First-principles data

Within MACE-MPA-0 (machine-learned potential), the (100) surface of TcCoSr2O6 (space group I4/m) (film thickness 8.2 Å) (remark: not the ground state) is found to have an E_surf of 0.8 J/m2.